Calculated properties

formula, space group, method, computed electronic band gap [eV]
SbI2Cl, P21, HSE06 hybrid DFT, 2.72
monoclinic Al3YSe6, "P21/m, #11", r2SCAN+rVV10, 1.47